According to ωB97X-D3(BJ), the In(CH₃)₃ + H → In(CH₂)(CH₃)₂ + H₂ abstraction transition state in the gas phase (doublet path) has an interatomic distance R(C-H) of the cleaving bond of 1.36 Å, an order of the breaking carbon-hydrogen bond from Mayer analysis of 0.46, a d(H–H) of the forming bond of 0.95 Å and a H-H Mayer bond order (forming bond) of 0.49.

According to r²SCAN+rVV10, the point defect W_In in InSb (indium antimonide) (remark: the spin is unsure) has a number of unpaired electrons (q = +1) of 2 and an on-site magnetic moment of W in the +1 charge state, integrated over the PAW sphere of 1.68 μB.

At the ωB97M-V//r²SCAN+rVV10 level, bis(acetylacetonato)dicarbonylruthenium adsorbed on a full inhibitor layer of bis(dimethylamino)dimethylsilane (bound by SiMe2(NMe2)2 + H* → SiC4H12N* + C2H7N; 0.7 per nm²) on methyl-functionalized amorphous SiO₂ (model of SiOCH) with 2.8 Si-CH₃/nm² and 1.4 OH/nm² (1.45 nm² cell) (remark: not checked against measurements; one patch of a glass that a learned potential made; the slab may have a lower form) shows an adsorption energy for molecular (undissociated) adsorption, negative if favourable of -0.89 eV.

According to r²SCAN, a Zn atom (neighbours O at 1.92, 1.93 and 2.03 Å; H at 1.61 Å; nearest metal Zn at 2.64 Å; 1.61 Å from the defect) at an O vacancy holding two H (charge +1; as two H on metals; the missing O was bonded to 2 In and 2 Zn; nearest metals Zn at 1.8 Å, Zn at 2.4 Å, In at 2.5 Å, In at 2.6 Å and Zn at 2.7 Å) in amorphous In-Zn-O with In:Zn = 1:3 (remark: a learned potential made the glass; the structure isn't a minimum in HSE06; this form is never the stable one in HSE06) has a s-orbital spin population in the atom's PAW sphere of 0.005 electrons, an atomic p spin population (PAW sphere) of 0.012 electrons and a d-orbital spin population in the atom's PAW sphere of 0.011 electrons.

At the transition-state theory on ωB97M-V//r²SCAN+rVV10 level, tricarbonyl(1,3-cyclohexadiene)ruthenium adsorbed on a full inhibitor layer of butanal (bound by butanal → C4H8O*; 0.9 per nm²) on amorphous Si₃N₄ with 4.3×10¹⁴ cm⁻² NH₂ and 4.3×10¹⁴ cm⁻² NH (1.16 nm² cell) (remark: not checked against measurements; one patch of a glass that a learned potential made; the slab has a lower form; with estimated vibrations) shows an E_a(molecular desorption, 250 °C) in the Arrhenius rate law of 0.77 eV, a log10 of the first-order rate constant for molecular desorption in s⁻¹ at 150 °C of 8.8, a log10 of the first-order rate constant for molecular desorption in s⁻¹ at 250 °C of 10.6 and a log10 of the first-order rate constant for molecular desorption in s⁻¹ at 350 °C of 11.8.

According to transition-state theory on rev-vdW-DF2//r²SCAN+rVV10, the reaction C5H7O2* + H2O → Hacac + OH* at a full inhibitor layer of acetylacetone (enol) (bound by Hacac + OH* → C5H7O2* + H2O; 3.0 per nm²) on hydroxylated ZrO₂(1̄11) in the monoclinic phase, with 4.5 bridging OH/nm² (1.33 nm² cell, gas at 10 Pa) (remark: r2SCAN+rVV10 missed its lab check on layers' densities and losses; an upper limit) has an Arrhenius activation energy for reaction from the adsorbed state (250 °C) of 1.42 eV, a log k (base 10, k in s⁻¹) for the surface reaction from the adsorbed state at 250 °C of -1.2 and a log10 of the reaction probability per impingement at T = 250 °C of -12.0.

According to r²SCAN+rVV10, hydroxylated wurtzite ZnO(0001) with 5.6 bridging OH per nm², plus 3.7 HF per nm² adsorbed on it (1.08 nm² cell) (remark: a rebuilt layer, which a real surface needn't reach; from a provisional projection; the polar slab has an unscreened field) has a bond-averaged F-Zn ICOHP for added F atoms with Zn coordination number 1 of -1.66 eV and a mean F-Zn bond order (ICOBI) for added F bonded to 1 Zn of 0.19.

At the HSE level, wurtzite-type Ga₀.₇₅Sc₀.₂₅N with lanthanum substituted on 4.17% of the cation sites (stress-free, one quasi-random Ga34Sc12La2N48 cell) (remark: the same calculation in r2SCAN+rVV10 missed its lab check) shows an optical dielectric constant normal to the c-axis of 5.47 and an ion-clamped dielectric constant parallel to c of 5.55.

At the PBE0-D3(BJ)//ωB97X-D3(BJ) level, gaseous IrF5 (name: iridium pentafluoride) (remark: not checked against measurements; includes a large, rough spin-orbit shift) shows an IE_v of 12.22 eV and an adiabatic IP of 11.93 eV.

At the GGA-PBEsol level, the Mo vacancy at the 1/2⟨111⟩ edge dislocation in Mo (Im-3m) (Burgers vector 1/2⟨111⟩, line along ⟨112⟩, glide plane (110), one defect per 7.7 Å of line) shows a core-centre distance of the minimum-energy site of 0.7 Å.

At the r²SCAN level, Si-site As at the coincidence heterointerface of CoSi₂(111) and cubic (3C) SiC(111) with both surfaces terminated by Si (substituting on the most compressed Si site, one solute atom per 1.10 nm², matched at 9:13 surface cells, rotated by 13.9°, SiC strained by 1.5% and 1.5%) (remark: not checked against measurements; an idealized interface, with no sites tried inside the SiC) shows a segregation energy relative to a substitutional site in bulk CoSi₂ (negative = favorable segregation) of 0.22 eV.

According to harmonic transition-state theory on rev-vdW-DF2, Br loss from TiBr₃* to give TiBr₂* and Br* on Si-terminated C49-TiSi₂(021) (a axis shortest, b axis longest) (remark: this method missed its lab check on barriers) has a log10 of the reverse rate coefficient in s⁻¹ per surface site at 300 °C, for unit coverages of the reacting species of 6.4.

According to harmonic transition-state theory on RPBE//rev-vdW-DF2, the reaction AlCpCl2* → AlCl2* + (Cp)* on Al-terminated Al3Ti(110) (remark: the saddle has no imaginary mode on a rigid slab) has a lg(k_fwd/s⁻¹) at 200 °C of 7.5, a lg(k_fwd/s⁻¹) at 300 °C of 8.5, a lg(k_fwd/s⁻¹) at 400 °C of 9.2, a log10 of the reverse rate coefficient in s⁻¹ per surface site at 300 °C, for unit coverages of the reacting species of 7.8 and a base-10 logarithm of the reactive sticking coefficient at 300 °C of -1.8.

At the LAK on r²SCAN geometries level, an O atom (bonded to 1 In and 3 Zn; 3.58 Å from the defect) at interstitial H (charge +1; as a hydroxyl; nearest metals Zn at 2.5 Å, Zn at 2.6 Å, In at 2.6 Å, In at 2.6 Å and Zn at 2.8 Å) in amorphous In-Zn-O with In:Zn = 1:2 (remark: such values missed their lab check; a learned potential made the glass) shows a C_Q(¹⁷O) of 1.84 MHz.

At the DD-RSH-CAM level, the point defect H_O in monoclinic gallium(III) oxide (on the 4i site with 3 Ga neighbours at a mean 1.87 Å) (remark: this charge state isn't settled) shows a distance between H and its nearest neighbor Ga in the +1 charge state of 1.74 Å, a H displacement from the ideal lattice site, charge state +1 of 0.32 Å, a distance between H and its nearest neighbor Ga in the -1 charge state of 1.53 Å and a H displacement from the ideal lattice site, charge state -1 of 0.78 Å.

At the r²SCAN+rVV10//rev-vdW-DF2 level, IrCl(CO) adsorbed on the Ir(111) surface precovered with 3.9 × 10^14 CO/cm² (1.03 nm² cell) (remark: the same calculation in rev-vdW-DF2 missed its lab check on clean surfaces) shows a ΔE_f (vs. Ir(s), CH₄(g), H₂O(g), HCl(g), H₂(g)) of 1.20 eV and an E_ads − E_ads(clean surface), positive if weaker of 0.34 eV.

According to DD-r²SCAN, the point defect W_Si in 4H-silicon carbide (on the quasi-cubic site of Si, net spin 1 μB at charge +1 and 2 μB at charge 0) (remark: from an extrapolated curve; such barriers missed their lab check, and real ones can be far lower) has a classical barrier for hole capture at charge state 0 (configuration-coordinate diagram) of 1.49 eV.

At the r²SCAN with HSE06 band edges level, the point defect Sn_Hf in monoclinic hafnia (P2₁/c) (remark: such peaks were too low in GaN) shows an emission maximum assuming radiative hole capture by a center of charge -2 of 3.24 eV.

At the ωB97M-V/SMD//B3LYP-D4 with 12 explicit outer waters level, the [AuCl₃(H₂O)] species in an aqueous medium (square planar, singlet) shows a combined IAO charge of all outer-sphere H2O molecules of 0.21 e.

According to transition-state theory on HSE06-D3(BJ)//r²SCAN+rVV10, the reaction Si2H5* + H* → SiH2* + SiH4(g) (elimination from an adsorbed fragment; the group's SiH3 leaves with the other site's H) at two neighbouring atoms of a step's edge (Si-Si2H5 and Si-H) on otherwise hydrogen-terminated Si(001) 2x1 surface with non-rebonded SB-type steps (4.73 nm² cell) (remark: not checked against measurements) has a common logarithm of the reaction rate constant over the barrier (s⁻¹) at T = 400 °C of -6.3, a common logarithm of the reaction rate constant over the barrier (s⁻¹) at T = 600 °C of -1.8, a common logarithm of the reaction rate constant over the barrier (s⁻¹) at T = 800 °C of 1.0 and a common logarithm of the reaction rate constant over the barrier (s⁻¹) at T = 1000 °C of 3.0.

According to r²SCAN+rVV10//rev-vdW-DF2, the dissociation of adsorbed SiH₂N(CH₃)₂ to adsorbed SiHN(CH₃)₂ and H on Sc/Si-terminated ScSi(010) (unit cell with c < a < b) (remark: not checked against measurements; the program warned about an electronic state) has a reaction energy for separately adsorbed reactants and products of -0.22 eV.

According to CCSD(T)//ωB97X-D3(BJ), the gas-phase dissociative ionization e⁻ + SeH(SMe) → Se(SMe) + H⁺ + 2 e⁻ (remark: not checked against measurements) has a 0 K thermochemical threshold energy of 16.38 eV.

At the harmonic transition-state theory on r²SCAN+rVV10//rev-vdW-DF2 level, the surface reaction Rh(CH₃C(O)CHC(CH₂)O)_ads → Rh_ads + CH₃C(O)CHC(CH₂)O_ads on Rh(211) (remark: the same calculation in rev-vdW-DF2 missed its lab check on barriers; the barrier may be far too high, as the path may not begin at the reactant's lowest pose; the slab's lower magnetic state isn't used) shows a lg(k_fwd/s⁻¹) at 200 °C of 2.5, a lg(k_fwd/s⁻¹) at 300 °C of 4.3, a lg(k_fwd/s⁻¹) at 400 °C of 5.7 and a log10 of the reverse rate coefficient in s⁻¹ per surface site at 300 °C, for unit coverages of the reacting species of 7.5.

At the optB88-vdW//rev-vdW-DF2 level, Al(Me-amd)(C2H5) adsorbed on Al-terminated RuAl(100) (Me-amd: N,N'-dimethylacetamidinate) (remark: the same calculation in rev-vdW-DF2 missed its lab check) shows a formation energy ΔE_f with respect to solid aluminum and gaseous CH₄, NH₃ and H₂ of 3.04 eV.